crystal & case & theory & remark & result \\
\hline
perovskite cell of 8 BaTiO$_3$ units with 5 of its titanium atoms replaced by zirconium & disorder modeled by one quasirandom supercell at zero stress & r2SCAN+rVV10 & not checked against measurements & total energy minus the combined energy of 0.375 BaTiO$_3$ and 0.625 BaZrO$_3$, each in the perovskite structure 34.1 meV per formula unit \\
clean Ru(0001) & methoxytrimethylsilane adsorbed, A = 1.01 nm² per cell & r2SCAN+rVV10 & - & molecular ΔE$_{ads}$ (negative for binding) -1.04 eV \\
amorphous In2O3 & O atom (bonded to 4 In; 3.41 Å from the defect) at interstitial H (charge -1; as a hydroxyl; nearest metals In at 2.6 Å, In at 2.7 Å, In at 2.7 Å, In at 2.8 Å and In at 2.9 Å) & r²SCAN & such values missed their lab check; a learned potential made the glass; it may ionize in a larger cell; metals trap two of the electrons, and in HSE06 such forms are almost never as stable as charge +1 & C_Q(¹⁷O) -1.60 MHz; electric field gradient asymmetry parameter 0.82 \\
reaction 3 Al(CH3CH(CH2)CH3)3(g) + Ir(CH2CHCH2)(CO)3(g) → IrAl3(s) + 9 CH3C(CH2)CH3(g) + 3/2 C2H2(g) + 3 CO(g) + 11/2 H2(g) & - & r2SCAN+rVV10//rev-vdW-DF2 & this method missed its lab check, putting depositions too far uphill & electronic energy of reaction 9.80 eV; ΔG at 200 °C with each gas at 1 bar -2.29 eV; ΔG at 300 °C with each gas at 1 bar -4.44 eV; ΔG at 400 °C with each gas at 1 bar -6.59 eV \\
uncovered W(110) vs. NH$_2$/NH-terminated amorphous Si$_3$N$_4$ (4.3 and 4.3 per nm² respectively) & initial uptake of (diisopropylamino)silane after the inhibitor (dimethylamino)trimethylsilane (100 Pa; a full layer wherever it stays), 10 Pa precursor partial pressure & transition-state theory on rev-vdW-DF2//r2SCAN+rVV10 (no better than guessing on published processes) & this method missed its lab check on sticking probabilities; first steps on ideal surfaces, not a film's selectivity; one patch of a glass that a learned potential made; the slab has a lower form; this approach missed its lab check on selectivity; uptake on Si3N4 may be too low; uptake on W(110) may be too high & log10 of the W(110)/Si$_3$N$_4$ uptake rate ratio at 150 °C 13.3; log10 of the W(110)/Si$_3$N$_4$ uptake rate ratio at 250 °C 12.0; log10 of the W(110)/Si$_3$N$_4$ uptake rate ratio at 350 °C 11.1 \\
CH2CO adsorbed on Co(0001) & - & RPBE//rev-vdW-DF2 & the same calculation in rev-vdW-DF2 missed its lab check & E$_{ads}$ (negative if bound) -0.37 eV; formation energy w.r.t. CH$_4$(g) + H$_2$O(g) + H$_2$(g) 3.58 eV \\
2-atom Zn cluster on the W(110) surface & most stable cluster geometry obtained, surface reaction not included & RPBE & the same calculation in r2SCAN+rVV10 missed its lab check & E$_b$/n relative to isolated adatoms (positive = attractive) 0.04 eV; dissociation energy for loss of one atom as an isolated adatom 0.07 eV; E/atom above the bulk metal -0.43 eV; E$_b$ = (E$_{slab}$ + n E$_{atom}$ − E$_{cluster}$/slab)/n 1.17 eV \\
gaseous Rh(iPr-amd)(CO)⁻ & doublet, anion of: carbonyl(N,N'-diisopropylacetamidinato)rhodium & ωB97X-D3(BJ) & - & zero-point energy 6.843 eV \\
α-cristobalite SiO2(101) with 4.9 single silanols per nm² & band of the antisymmetric Hf-Cl stretch of Cl bonded to Hf (the higher in wavenumber of 2 such; one mode per cell) at the reacting site after the step Hf-O-H* + HfCl4 → Hf-O-HfCl3* + HCl (earlier: HfCl4 binds at O-H and loses Cl as HCl, then H2O replaces the grafted group's Cl with OH, releasing HCl (three times)), 1.6 nm² cell & rev-vdW-DF2 & the product may have lower forms & average length of the stretching bonds 2.333 Å \\
thermal ALD of Rh on Rh(111) from Rh(CH2CHCHCH2)Cp, then NH3, then H2 & doses: 10 Pa for 2 s then 100 Pa for 10 s then 100 Pa for 10 s, with 5 s purges & a mean-field microkinetic model on r2SCAN+rVV10//rev-vdW-DF2 (worse than guessing on published processes) & this model missed its lab check; the precursor already loosens a ligand as it lands; the model has no sink for the precursor's carbon, so any that stays limits growth; the slab's lower magnetic state isn't used; the window has gaps & ALD window start temperature (temperature scan 50 to 400 °C) 50 °C \\
HfSiO$_4$ on (001) silicon & Si atom (bonded to 3 Si at 2.32 to 2.37 Å; 0.0 Å from the defect's centre; 0.7 Å into the Si from the interface) at a Si dangling bond (backed by three Si) (charge 0; spin moment 1 μB; 0.7 Å into the Si from the interface) in a stack & HSE06 & one small model of the interface & q$_{IAO}$(Si) in the ground state -0.03 e \\
a 2-atom Au cluster on bare Si(100), with buckled dimers (p(2×2)) & unreacted with the surface & HSE06+D3(BJ)//r2SCAN+rVV10 & the same calculation in r2SCAN+rVV10 missed its lab check; may include a change of the surface itself; a much lower form may have been missed; the program warned about an electronic state; the heaped form may be barely stable, or a saddle & energy of the heaped or upright form less the flat-lying form 2.44 eV \\
bare TiN(100) surface & MoF6 adsorbed on a full inhibitor layer of ethanol (bound by EtOH → C2H5O* + ½ H2; 6.7 per nm²), A = 1.78 nm² per cell & rev-vdW-DF2//r2SCAN+rVV10 & not checked against measurements; it binds more strongly between the inhibitors; its electronic state is in doubt; the adsorbed precursor is ionized, so this holds only at about one per cell & molecular ΔE$_{ads}$ (negative for binding) -1.27 eV \\
amorphous indium gallium zinc oxide with an atomic ratio of In:Ga:Zn = 1:3:2 & O atom (bonded to 1 In and 2 Ga; 3.94 Å from the defect) at an O vacancy (charge 0; the missing O was bonded to 1 Ga and 3 Zn; nearest metals Zn at 1.4 Å, Ga at 1.6 Å, Zn at 2.0 Å, Zn at 2.0 Å and Ga at 3.1 Å) & LAK on r2SCAN geometries & such values missed their lab check; a learned potential made the glass & C_Q(¹⁷O) 5.16 MHz \\
anatase-phase TiO$_2$ in which hafnium replaces 1 of the titanium atoms in 8 formula units & (001) film at +2% biaxial strain, space group P2, the ideal anatase cell's axes a ≤ b, single domain at 0 K and fixed strain & LDA & the same calculation in r2SCAN+rVV10 missed its lab check; the cell is polar, so this may be a frozen ferroelectric's response & mean zero-frequency dielectric permittivity ε(0) 71.2; out-of-plane static κ 29.3; static relative permittivity along the a axis 92.2; static dielectric constant along b 92.2; static k value in the c direction 29.3 \\
dissociation of adsorbed AlH$_2$Cl into adsorbed AlHCl and H on the Al/Ir-terminated IrAl(110) surface & - & rev-vdW-DF2 & this method missed its lab check & transition-state energy relative to the gas-phase reactant -3.50 eV \\